Simulation summary

Q: What does r²SCAN give for a Zn atom (bonded to 4 O; 3.30 Å from the defect) at interstitial H (charge +1; as a hydroxyl; nearest metals Zn at 2.2 Å, Zn at 2.3 Å, Zn at 2.4 Å, In at 2.8 Å and In at 2.9 Å) in amorphous mixed oxide of indium, gallium and zinc in the atomic proportions 5:1:6 (remark: such values missed their lab check; a learned potential made the glass)?
A: The QCC C_Q for Zn-67 is 12.7 MHz and the asymmetry parameter η of the electric field gradient tensor is 0.47.

Task: estimate the HISS + transition-state theory with a kT/h prefactor result for an O vacancy near the interface of La-doped HfO2/SiO2 on Si(001) (0.2 Å into the amorphous HfO2 from interface 2, the first interface of SiO2 with HfO2, total charge +1, reaction: H in the O vacancy → the vacancy + H on a nearby anion) (remark: one path at one site in one model; not checked against measurements).
Answer: log10 of the ZPE-corrected forward rate constant in s⁻¹ at 125 °C -10.5 and log10 of the ZPE-corrected forward rate constant in s⁻¹ at 400 °C -0.7